Calculated properties

| Crystal | Symmetry | System | Theory | Remark | Result |
|---|---|---|---|---|---|
| CsTl2NbTe3Se | Cm | - | PET-OMat-S (machine-learned potential) | - | ΔH_f -0.59 eV/atom |
| VNi5 | Cmmm | neutral V vacancy, 36-atom cell, Ni-rich | r2SCAN+rVV10 | doubtful: it includes the strain energy of another functional's geometry | E_f 2.17 eV |
| ErNi2Ge2 | I4/mmm | - | PBEsol+DMFT | - | maximum dynamically screened moment of a d shell in the paramagnetic state 0.088 Bohr magnetons; instantaneous d-shell moment (maximum over sites) 0.989 Bohr magnetons; effective mass enhancement 1.218 |
| Ni8InSn2 | Immm | neutral missing Ni atom (11-fold site), 33-atom simulation cell, with respect to the elemental phases | r2SCAN+rVV10 | - | E_f 0.88 eV |